When rhombohedral BaBiO3 (R-3) (-3% uniaxial strain along [0001], other dimensions held) is calculated with GGA-PBEsol, the energy relative to the unstrained cell is 8.538 meV/atom and the uniaxial stress, positive in tension is -5.314 GPa. When SnZrPb2O6 (#25) (+2% biaxial strain in (001), no Poisson relaxation) is calculated with SevenNet-l3i5+D3(BJ) (machine-learned potential), the energy relative to the unstrained cell is 11.05 meV/atom and the mean in-plane stress, positive in tension is 5.864 GPa. When YSi2 (yttrium disilicide) (#191) ([1-100]–[11-20] shear strain: +3.38%) is calculated with PET-OMat-S (machine-learned potential), the energy relative to the unstrained cell is 0.084 meV/atom and the shear stress is 0.041 GPa. We ran PET-OMAD-S (machine-learned potential) on Ti3VN4 (Cmmm) (-1.5% biaxial strain in the (001) plane) and found that its energy relative to the unstrained cell is 6.590 meV/atom and its mean in-plane stress, positive in tension is -7.869 GPa. We ran SevenNet-0 (machine-learned potential) on Mo15Ta (#221) (+1.5% biaxial strain in (001), no Poisson relaxation) and found that its energy relative to the unstrained cell is 11.12 meV/atom and its mean in-plane stress, positive in tension is 7.166 GPa. When C14H4S12 (#4) (uniaxial strain ε = -1.6% along [100]) is calculated with PET-MAD-S 1.6+D3(BJ) (machine-learned potential), the energy relative to the unstrained cell is 0.247 meV/atom and the uniaxial stress, positive in tension is -0.354 GPa. When Cu5NiPt4 (#123) (biaxial ε_∥ = +2%, (001) plane) is calculated with PET-OMat-S (machine-learned potential), the energy relative to the unstrained cell is 2.583 meV/atom and the mean in-plane stress, positive in tension is 1.242 GPa. We ran PET-OMat-S (machine-learned potential) on Sc3As2Se (#164) (uniaxial strain ε = +1% along [11-20]) and found that its energy relative to the unstrained cell is 0.695 meV/atom and its uniaxial stress, positive in tension is 1.094 GPa. When FeSeO (#14) (+2.4% biaxial strain in (100), no Poisson relaxation) is calculated with GGA-PBEsol, the energy relative to the unstrained cell is 16.81 meV/atom and the mean in-plane stress, positive in tension is 9.130 GPa. When Ga4BaO7 (#31) (biaxial ε_∥ = +1%, (001) plane) is calculated with SevenNet-l3i5 (machine-learned potential), the energy relative to the unstrained cell is 0.827 meV/atom and the mean in-plane stress, positive in tension is 0.871 GPa. When Cu4AuU (#216) (uniaxial strain ε = +1.6% along [001]) is calculated with MACE-MPA-0 (machine-learned potential) (remark: not the ground state), the energy relative to the unstrained cell is 1.349 meV/atom and the uniaxial stress, positive in tension is 1.728 GPa. When FeLaMg2Ba (#123) (biaxial ε_∥ = +2%, (001) plane) is calculated with MACE-MPA-0 (machine-learned potential), the energy relative to the unstrained cell is 4.530 meV/atom and the mean in-plane stress, positive in tension is 1.208 GPa. We ran rVV10 on C4H10Cl2N10Zn (C2/c) (+1.2% biaxial strain in the (001) plane) and found that its energy relative to the unstrained cell is 0.261 meV/atom and its mean in-plane stress, positive in tension is 0.310 GPa. When Ir3ZrY2 (#123) (+2% biaxial strain in (001), no Poisson relaxation) is calculated with PET-MAD-S 1.6 (machine-learned potential), the energy relative to the unstrained cell is 13.85 meV/atom and the mean in-plane stress, positive in tension is 5.542 GPa. We ran r²SCAN+D3(BJ) on C6FI2N3O6 (C2) (+2% uniaxial strain along [001]) and found that its energy relative to the unstrained cell is 0.176 meV/atom and its uniaxial stress, positive in tension is 0.166 GPa. We ran PET-OMat-S (machine-learned potential) on Ta2BaS6 (#12) (biaxial ε_∥ = +2%, (100) plane) and found that its energy relative to the unstrained cell is 4.925 meV/atom and its mean in-plane stress, positive in tension is 1.357 GPa.